{"formula": "Ag2HgSiSeS3", "sg": "Cm, monoclinic", "case": "temperature: 300, carriers: electrons, doping: 19", "xc": "DFT (r2SCAN)", "longitudinal modulus C_L as entered in AMSET [GPa]": 75}
{"formula": "Mg3SeS2", "sg": "C2/c, monoclinic", "case": "temperature: 900, bands: hse06, carriers: holes, doping: 19", "xc": "strained cells' stresses (r2SCAN)", "longitudinal modulus C_L as entered in AMSET [GPa]": 147}
{"formula": "InGeTe3", "sg": "R-3, rhombohedral", "case": "temperature: 900, bands: hse06, carriers: electrons, doping: 19", "xc": "strained cells' stresses (r2SCAN+rVV10)", "longitudinal modulus C_L as entered in AMSET [GPa]": 47}
{"formula": "Ag2In2TeS3", "sg": "C2, monoclinic", "xc": "strained cells' stresses (r2SCAN+rVV10)", "longitudinal modulus C_L as entered in AMSET [GPa]": 73}
{"formula": "AlSiCN", "sg": "P3m1, trigonal", "xc": "strained cells' stresses (r2SCAN+rVV10)", "longitudinal modulus C_L as entered in AMSET [GPa]": 428}
{"formula": "SrPb2SnTe4", "sg": "R-3m, rhombohedral", "case": "temperature: 900, bands: hse06, carriers: holes, doping: 19", "xc": "strained cells' stresses (r2SCAN+rVV10)", "longitudinal modulus C_L as entered in AMSET [GPa]": 78}
{"formula": "Cd5TeS4", "sg": "I-4m2, tetragonal", "xc": "strained cells' stresses (r2SCAN+rVV10)", "longitudinal modulus C_L as entered in AMSET [GPa]": 78}
{"formula": "zinc aluminate spinel", "sg": "Fd-3m, cubic", "xc": "strained cells' stresses (r2SCAN)", "longitudinal modulus C_L as entered in AMSET [GPa]": 359}
{"formula": "MgHgS2", "sg": "P-4m2, tetragonal", "xc": "strained cells' stresses (r2SCAN)", "longitudinal modulus C_L as entered in AMSET [GPa]": 82}
{"formula": "ZnWO4 (zinc tungsten oxide)", "sg": "P2/c, monoclinic", "xc": "strained cells' stresses (r2SCAN+U)", "longitudinal modulus C_L as entered in AMSET [GPa]": 239}
{"formula": "hexagonal YGaO3", "sg": "P63cm", "xc": "strained cells' stresses (r2SCAN)", "longitudinal modulus C_L as entered in AMSET [GPa]": 281}
{"formula": "HgTeSe2", "sg": "C2/m, monoclinic", "xc": "strained cells' stresses (r2SCAN+rVV10)", "longitudinal modulus C_L as entered in AMSET [GPa]": 58}